DFT results

Within r2SCAN+SOC, tetragonal BiIn2Pd8 [P4/mmm, #123] is found to have a density of states within about 0.4 eV of the Fermi level of 0.405 states/eV per atom.